When a surface Al atom (bonded to 3 O, and to C of the adsorbate; 0.4 Å above the adsorbate-free surface's top heavy atom) beside intact adsorbed GaMe3 on clean α-Al₂O₃(0001) (adsorbed at a surface density of 0.73 × 10¹⁴ per cm²) is calculated with PBEsol ΔSCF on r2SCAN+rVV10 geometries (remark: its lab check passed, but had no case like this; at best metastable, as a reacted form is lower), the core-level Al 2p3/2 binding-energy shift (relative to the substrate's own line) is 0.06 eV.